Compound  Space group  Theory  Remark  Result
L10 CoPt  -  r2SCAN  -  energy released in the reaction with solid sulfur 0.94 eV per S atom; relative mass increase Δm/m_0 for the first S uptake step 6.3 %
skutterudite CoAs3  Im-3  r2SCAN  -  energy released in the reaction with solid sulfur 0.33 eV per S atom; relative mass increase Δm/m_0 for the first S uptake step 33.9 %
Ni2P  P-62m  r2SCAN  the crystal is unstable  energy released in the reaction with solid sulfur 0.51 eV per S atom
modderite (cobalt monoarsenide)  -  r2SCAN  the crystal is unstable  energy released in the reaction with solid sulfur 1.06 eV per S atom